Calculated properties

compound  symmetry  theory  result
Ca1 In3 Pd4  Im-3m, No. 229  r2SCAN meta-GGA  density 9.222 g/cc; average nearest-neighbor distance 2.872 Å; a-axis lattice constant 6.633 Å; average distance between Ca and its 8 nearest neighbours 2.872 Å; average distance between In and its 8 nearest neighbours 2.872 Å
Ca4Ta2O9  P63/m  r2SCAN meta-GGA  density 5.318 g/cc; average nearest-neighbor distance 2.049 Å; a-axis lattice constant 5.655 Å; c-axis length 15.02 Å; average distance from the Ca site to its first coordination shell 2.563 Å